{"compound": "MnIn2F6", "space_group": "P-1", "method": "r2SCAN+U and HSE06", "electronic permittivity": 3.01, "ionic permittivity": 10.1, "refractive index": 1.73, "birefringence": 0.199, "reflectance below the gap": 0.072, "electronic polarisability [Å³ per formula unit]": 11.9}
{"compound": "Ag2MgSe4Sn", "space_group": "I-42m, #121", "method": "r2SCAN+rVV10 and r2SCAN", "elastic constant (C11) [GPa]": 59.5, "elastic constant (C12) [GPa]": 48.4, "elastic constant (C13) [GPa]": 47.1, "elastic constant (C33) [GPa]": 66.1, "elastic constant (C44) [GPa]": 15.1, "elastic constant (C66) [GPa]": 19.8}
{"compound": "ordered Cd0.5Zn0.5Se", "space_group": "Pmn2_1, #31", "system": "holes", "method": "r2SCAN+SOC", "highest power factor over relaxation time (with a coefficient of at least 100 microvolt per K, 300 K) [×10¹⁰ W/(m K² s)]": 4.2}
{"compound": "CoS3Sb", "space_group": "Pnma, #62", "system": "calculated at 600 K", "method": "DFT (r2SCAN)", "lattice thermal conductivity within one 100 nm grain (a) [W/(m K)]": 0.73, "lattice thermal conductivity within one 100 nm grain (b) [W/(m K)]": 3.4, "lattice thermal conductivity within one 100 nm grain (c) [W/(m K)]": 0.53}